A Hf atom (bonded to 6 O at 2.10 to 2.29 Å and 1 N at 2.20 Å; bonded to the added N; 2.9 Å into the monoclinic HfO2(010) from the electrode's outer plane) at N on O's site (1.4 Å outside the electrode's outer plane) in a stack of m-HfO₂(010) clad between Mo(110) electrode layers was studied in LAK ΔSCF on r²SCAN geometries (remark: atoms' shifts narrowly missed their lab check; one small model of the interface; a final state screened by an electron from the metal, up to 1 eV under the poorly screened one; the oxide's binding energies are probably too high), where its Fermi-referenced Hf 4f binding energy of the solid minus the vacuum-referenced value for HfF₄ gas equals -8.67 eV. Within PBEsol ΔSCF on r²SCAN geometries, a Hf atom (bonded to 6 O at 1.96 to 2.61 Å; 2.8 Å from the defect's centre; 2.8 Å into the monoclinic HfO2(010) from the electrode's outer plane) at an O vacancy (3.9 Å into the monoclinic HfO2(010) from the electrode's outer plane) in a stack of monoclinic HfO2(010) between W(110) electrodes with 5.6 more O per nm² (remark: atoms' shifts narrowly missed their lab check; one small model of the interface; includes a wider rearrangement of the stack; a final state screened by an electron from the metal, up to 1 eV under the poorly screened one; the oxide's binding energies are probably too high) is found to have a Fermi-referenced Hf 4f binding energy of the solid minus the vacuum-referenced value for HfF₄ gas of -9.31 eV.